{"compound": "(010)-oriented pyrite-type PdSe2 surface", "system": "15.0 Å film", "method": "PBEsol", "surface energy γ [J/m2]": 0.39}
{"compound": "(11-20)-oriented ordered Mg0.5Cd0.5Se surface", "space_group": "R-3m", "system": "7.9 Å film", "method": "MACE-MPA-0 (machine-learned potential)", "surface energy γ [J/m2]": 0.41}
{"compound": "MgGa2Al2", "space_group": "I4/mmm", "system": "(100) surface, 10.3 Å film", "method": "PBEsol", "surface energy γ [J/m2]": 0.86}
{"compound": "(001)-oriented Sc2IrO6 surface", "space_group": "P42/mnm", "system": "9.3 Å film", "method": "MACE-MPA-0 (machine-learned potential)", "surface energy γ [J/m2]": 1.34}
{"compound": "(110)-oriented WPt4 surface", "space_group": "I4/m", "system": "13.2 Å film", "method": "EAM (force field)", "surface energy γ [J/m2]": 2.25}
{"compound": "(11-20)-oriented TaNiGa surface", "space_group": "P-6m2", "system": "4.1 Å film", "method": "r2SCAN", "surface energy γ [J/m2]": 2.01}
{"compound": "(100)-oriented BaMg2AgZn surface", "space_group": "I4mm", "system": "6.8 Å film", "method": "optB86b-vdW", "remark": "doubtful: it includes the strain energy of another functional's geometry", "surface energy γ [J/m2]": 0.77}
{"compound": "(100)-oriented YPt5Al2 surface", "space_group": "I4/mmm", "system": "6.1 Å film", "method": "r2SCAN", "surface energy γ [J/m2]": 1.81}
{"compound": "(010)-oriented Sc5GeS5 surface", "space_group": "C2/m", "system": "7.8 Å film", "method": "PBEsol", "surface energy γ [J/m2]": 0.67}
{"compound": "(110)-oriented Mg4ZnSn3 surface", "space_group": "P4/mmm", "system": "4.5 Å film", "method": "HISS", "remark": "doubtful: it includes the strain energy of another functional's geometry", "surface energy γ [J/m2]": 0.60}
{"compound": "PtAg8", "space_group": "I4/mmm", "system": "(001) surface, 8.0 Å film", "method": "EAM (force field)", "surface energy γ [J/m2]": 1.08}
{"compound": "(100)-oriented Cs2IrCl4Br2 surface", "space_group": "I4/mmm", "system": "3.7 Å film", "method": "CHGNet 0.3.0 (machine-learned potential)", "surface energy γ [J/m2]": 0.08}
{"compound": "(100)-oriented ordered Hf0.5Zr0.5Zn2 surface", "space_group": "Immm", "system": "6.4 Å film", "method": "PBEsol", "surface energy γ [J/m2]": 1.87}
{"compound": "(110)-oriented MnRuIrGe surface", "space_group": "F-43m", "system": "4.2 Å film", "method": "PET-OMat-S (machine-learned potential)", "surface energy γ [J/m2]": 1.71}
{"compound": "(11-20)-oriented Mn6CN2 surface", "space_group": "P-31m", "system": "4.7 Å film", "method": "HSE06", "remark": "doubtful: it includes the strain energy of another functional's geometry", "surface energy γ [J/m2]": 1.33}
{"compound": "(111)-oriented fluorite-type TiH2 surface", "system": "15.2 Å film", "method": "r2SCAN", "surface energy γ [J/m2]": 1.34}